Compound; Symmetry; System; Theory; Remark; Result
RbCdYCl6; P312; -; DFT-PBEsol; doubtful; hole conductivity effective mass (directional harmonic mean) 4.939 m0
cubic Ba₂NbO₆Zr; Fm3̄m, #225; pressurized to 4 GPa; LDA (VWN); -; DOS near E_F (about ±0.2 eV) 0.205 states/eV per atom
BeCu2PbSe4; I-42m; -; DFT-r2SCAN; -; "density 6.145 g cm⁻³; average nearest-neighbor distance 2.348 Å; a 5.671 Å; c-axis lattice parameter 11.08 Å; average of the 4 shortest interatomic distances from the Pb site 2.750 Å"
K2MgGeTe4; I-42m; on the lattice of K2MgSnTe4; DFT-HSE06; without LO-TO splitting; highest Γ-point phonon frequency 259 cm-1
tetragonal CuGaSe₄Sn; I4̄, #82; -; PET-OMat-S (machine-learned potential); -; cell volume per atom 25.9 Å^3/atom
tetragonal MoPdZn₂; P4/mmm, #123; in the NbPdZn₂ lattice; DFT-PBEsol; doubtful: it relaxed to a cell whose proportions differ from the given one's by over 8%; "ab-plane electron-phonon resistivity at 300 K 21.22 μΩ cm; phonon-limited resistivity along the c axis at 300 K 25.37 μΩ cm; electron-phonon coupling parameter 0.619; conduction-electron mean free path at 300 K 4.575 nm"
Mg4NbS5; I4/m; -; DFT-r2SCAN; -; "DOS near E_F (about ±0.4 eV) 0.455 states/eV per atom; maximum zone-centre phonon frequency ω_max of the modelled cell 323.8 cm-1"
cubic GeNb₇; Pm3̄, #200; -; BEEF-vdW; -; enthalpy of formation -0.14 eV per atom
rhombohedral HgO₆Ti₂Zn; R3, #146; -; DFT-HSE06; -; enthalpy of formation -2.24 eV per atom
hexagonal NbRbTe₂; P6̄m2, #187; -; DFT-PBEsol; -; "lowest zone-center optical phonon frequency (negative if imaginary) 65.03 cm-1; isotropic average of the lattice thermal conductivity tensor at 300 K 3.500 W/m-K; lattice thermal conductivity perpendicular to the c axis at 300 K 3.969 W/m-K; c-axis κ_lat at 300 K 2.562 W/m-K; κ_l,avg (300 K, no isotope scattering) 3.536 W/m-K"
orthorhombic IrNbPtRh; Pmmm, #47; -; DFT-PBEsol; -; "Hill-averaged Poisson ratio 0.268; longitudinal wave velocity of the polycrystalline aggregate 5.667 km s⁻¹; polycrystalline shear wave velocity 3.191 km s⁻¹; Debye temperature from elastic wave velocities 431.3 K"
orthorhombic Nb₂Ti₆VZn₃; Cmmm, #65; biaxially strained by +2.4% in the (001) plane; r²SCAN+SOC; -; cell volume per atom 16.3 Å^3/atom
Mg2RhIn3; R-3m; -; DFT-r2SCAN; -; enthalpy of formation -0.19 eV per atom
Cu2GeSiAs4; I-42m; -; DFT-HSE06; -; theoretical electronic band gap 0.00 eV
tetragonal AgAu₆Pd; I4/mmm, #139; -; DFT-PBEsol; -; enthalpy of formation -0.05 eV per atom
Zn2SiTe4; I-42m; -; LAK; -; effective mass of electrons 0.65 m0